PBEsol run on orthorhombic C1 Hf1 N3 Zr3 (Amm2), neutral Nᵢ, calculated in a cell of 32 atoms finished: maximum host-atom displacement Δr_max = 0.210 Å
PBE+D3(BJ) run on hexagonal Mo1 S4 V1 (P-6m2), neutral vanadium interstitial, calculated in a cell of 24 atoms finished: maximum host-atom displacement Δr_max = 0.118 Å
PBEsol run on hexagonal lanthanum oxysulfide (P-3m1), neutral Oᵢ, calculated in a cell of 30 atoms finished: maximum host-atom displacement Δr_max = 0.397 Å
r2SCAN run on tetragonal N5 Ti8 (P-4m2), neutral Cᵢ, calculated in a cell of 26 atoms finished: maximum host-atom displacement Δr_max = 2.897 Å
PBE+D3(BJ) run on BiSbS3 (P-1), neutral Li interstitial, 30-atom cell finished: maximum host-atom displacement Δr_max = 0.259 Å
PBEsol run on hexagonal O8 Pb6 Si1 (P6₃mc), neutral Siᵢ, calculated in a cell of 30 atoms finished: maximum host-atom displacement Δr_max = 0.849 Å
PBEsol run on rutile nickel fluoride (P4₂/mnm), neutral Oᵢ, calculated in a cell of 24 atoms finished: maximum host-atom displacement Δr_max = 1.503 Å
PBE run on orthorhombic Ag3 Li1 O2 (Ibam), neutral Oᵢ, calculated in a cell of 24 atoms finished: maximum host-atom displacement Δr_max = 0.609 Å